Calculated properties

## Co impurity in the Σ5 (001) twist GB of fcc Cu, one solute per 0.64 nm² of boundary area
RPBE results
remark: only its sign in r2SCAN was checked against measurements
free-surface minus interface segregation energy per solute atom (Rice-Wang, negative = embrittling), with the solute at its as-cleaved surface site: 0.22 eV

## Cl at the Rh Σ11 (113) symmetric tilt GB with [1-10] tilt axis (fcc), one solute per 0.84 nm² of boundary area
GGA-PBEsol results
remark: only its sign in r2SCAN was checked against measurements
change in ideal work of separation per segregant atom, Rice-Wang thermodynamic model, segregant at its most favourable site on either fracture surface (negative if embrittling): -4.38 eV

## Si solute at the Σ7(21-30)[0001] STGB in hcp Ru, one solute per 0.61 nm² of boundary area
GGA-PBEsol results
remark: only its sign in r2SCAN was checked against measurements; the host has moments that may be an artifact
change in ideal work of separation per segregant atom, Rice-Wang thermodynamic model, segregant at its most favourable site on either fracture surface (negative if embrittling): -0.65 eV

## Al at the Cu(001)/TiN(001) coincidence interface, solute coverage 1 atom per 0.83 nm², 13:9 coincidence cell, 33.7° rotation, TiN strained 1.5% and 1.5%
RPBE results
remark: the same calculation in r2SCAN missed its lab check; an idealized interface, with no sites tried inside the TiN
Δ(2γ_int) per solute atom in the Rice-Wang model, solute on the Cu fracture surface (negative = embrittling): 0.19 eV